crystal; symmetry; system; functional; remark; result
ScAl2; I41/amd; -; Meep, on r2SCAN; -; "wire-grid extinction ratio at 248 nm 31.2 dB; wire-grid transmittance at 248 nm 49 %"
NiIrSbO6; P42nm; -; Meep, on r2SCAN+U with the gap of HSE06; -; "wire-grid extinction ratio at 248 nm 11.9 dB; wire-grid transmittance at 248 nm 63 %"
Ca3BiO6; R-3; -; Meep, on r2SCAN; -; "wire-grid extinction ratio at 248 nm 1.8 dB; wire-grid transmittance at 248 nm 85 %"
ZnFeGaO4; Imma; -; Meep, on r2SCAN with the gap of HSE06; -; "wire-grid extinction ratio at 248 nm 7.5 dB; wire-grid transmittance at 248 nm 76 %"
Sc4SiTe3; P2/c; gap: HSE06, wavelength: 248, period: 100, width: 30, height: 150; an index that was given by hand; with an index that was given by hand; "wire-grid extinction ratio at 248 nm 19.4 dB; wire-grid transmittance at 248 nm 43 %; film's refractive index n at 248 nm 1.45; film's extinction coefficient k at 248 nm 1.90"
Ge2TeS; R-3m; -; Meep, on r2SCAN with the gap of HSE06; -; "wire-grid extinction ratio at 248 nm 18.4 dB; wire-grid transmittance at 248 nm 52 %"
Mn2FeAl3; C2/m; -; Meep, on r2SCAN; -; "wire-grid extinction ratio at 248 nm 32.7 dB; wire-grid transmittance at 248 nm 45 %"
SrAgAs; P63/mmc; gap: own, wavelength: 248, period: 100, width: 30, height: 150; Meep, on r2SCAN with the gap of ABINIT's r2SCAN; -; "wire-grid extinction ratio at 248 nm 23.8 dB; wire-grid transmittance at 248 nm 44 %"
ferrous thiocyanate; C2/m; -; Meep, on r2SCAN with the gap of HSE06; -; "wire-grid extinction ratio at 248 nm 7.3 dB; wire-grid transmittance at 248 nm 75 %"
Ba8Sb10O27; R3; -; Meep, on r2SCAN with the gap of HSE06; -; "wire-grid extinction ratio at 248 nm 16.1 dB; wire-grid transmittance at 248 nm 57 %"
SrHgSn; P63mc; -; Meep, on r2SCAN+rVV10; -; "wire-grid extinction ratio at 248 nm 19.0 dB; wire-grid transmittance at 248 nm 45 %"
Sr3LuIrO6; R-3c; -; Meep, on r2SCAN with the gap of HSE06; -; "wire-grid extinction ratio at 248 nm 5.9 dB; wire-grid transmittance at 248 nm 79 %"
Mn2GeS4; Pnma; -; Meep, on r2SCAN with the gap of HSE06; -; "wire-grid extinction ratio at 248 nm 27.1 dB; wire-grid transmittance at 248 nm 45 %"
TiV2N; P4/nmm; -; Meep, on r2SCAN; -; "wire-grid extinction ratio at 248 nm 27.1 dB; wire-grid transmittance at 248 nm 49 %"
Ba3Fe2TeO9; P63mc; -; Meep, on r2SCAN+U with the gap of HSE06; -; "wire-grid extinction ratio at 248 nm 17.3 dB; wire-grid transmittance at 248 nm 57 %"
Sc3ZrCu2; Fd-3m; -; Meep, on r2SCAN+rVV10; -; "wire-grid extinction ratio at 248 nm 24.2 dB; wire-grid transmittance at 248 nm 45 %"
Sc2MgGa2; P4/mbm; -; Meep, on r2SCAN; -; "wire-grid extinction ratio at 248 nm 32.1 dB; wire-grid transmittance at 248 nm 46 %"
Sb4SeS2; R-3m; -; Meep, on r2SCAN+D4; -; "wire-grid extinction ratio at 248 nm 22.2 dB; wire-grid transmittance at 248 nm 51 %"
YCu4Al2; I4/mmm; -; Meep, on r2SCAN; -; "wire-grid extinction ratio at 248 nm 21.1 dB; wire-grid transmittance at 248 nm 46 %"
LiMn2Al8; P21/c; gap: HSE06, wavelength: 248, period: 100, width: 30, height: 150; Meep, on r2SCAN; -; "wire-grid extinction ratio at 248 nm 24.7 dB; wire-grid transmittance at 248 nm 57 %"
Sr2Pd2Ge; Fdd2; -; Meep, on r2SCAN; -; "wire-grid extinction ratio at 248 nm 17.8 dB; wire-grid transmittance at 248 nm 41 %"
CuMnPO4; Cmcm; -; Meep, on r2SCAN+U with the gap of HSE06; -; "wire-grid extinction ratio at 248 nm 2.5 dB; wire-grid transmittance at 248 nm 89 %"
CuSn4S8; F-43m; -; Meep, on r2SCAN; -; "wire-grid extinction ratio at 248 nm 46.1 dB; wire-grid transmittance at 248 nm 38 %"
Ga7BN8; Cm; -; Meep, on r2SCAN with the gap of HSE06; -; "wire-grid extinction ratio at 248 nm 6.1 dB; wire-grid transmittance at 248 nm 81 %"